Simulation summary

| crystal | space group | functional | remark | first-shell ⟨d⟩ at the Cd site [Å] |
|---|---|---|---|---|
| ordered CdSn$_{0.5}$Ge$_{0.5}$O$_3$ | R3 | GGA-PBE | doubtful: the result may have an error that comes from the set-up or the analysis | 2.315 |